Computed values

According to HSE06 hybrid DFT, F on O's site next to a vacancy of Sn in rutile SnO2 [P42/mnm] (charge -2, spin 1/2, about C1 symmetry) has a total net spin on fluorine atoms of 0.00 electrons, a total net spin on oxygen atoms of 1.01 electrons and a total net spin on tin atoms of -0.01 electrons.